compound  case  theory  remark  gas-phase electronic contribution to ΔG‡ at 25 °C [kJ/mol]  implicit solvation term in ΔG‡ (25 °C) [kJ/mol]  ZPE part of the Gibbs barrier (25 °C) [kJ/mol]  ΔH‡_thermal (25 °C, excl. ZPE) [kJ/mol]  entropic barrier −TΔS‡ at 25 °C [kJ/mol]
the aqueous cleavage of the Si-N bond of SiF3-NHSiF3 (a cluster model of silicon nitride) by F⁻  3 further explicit waters, etchant at 1 mol/L, associative path  ωB97M-V/SMD//B3LYP-D4  this method missed its lab check; ωB97M-V's Si-N barriers are far below those from measured etch rates  142.8  -89.4  -7.4  -9.1  20.1